First-principles data

## Al6GaAs7 in I-4m2, #119
HSE06 results
theoretical widest band gap in the vicinity of the Fermi level: 2.057 eV
theoretical E_LUMO − E_HOMO: 2.057 eV

## Al5In2P2As5 in R3m, #160
HSE06 results
theoretical widest band gap in the vicinity of the Fermi level: 1.551 eV
theoretical E_LUMO − E_HOMO: 1.551 eV

## InGa5P2As4 in Cm, neutral Ga-on-As antisite (site 2 of 4), 36-atom cell
mTASK results
theoretical widest band gap in the vicinity of the Fermi level: 0.481 eV
theoretical E_LUMO − E_HOMO: 0.114 eV

## MgZn5S4Se2 in P3m1, neutral S vacancy (site 2 of 4), 36-atom cell
PBEsol results
theoretical widest band gap in the vicinity of the Fermi level: 1.731 eV
theoretical E_LUMO − E_HOMO: 1.731 eV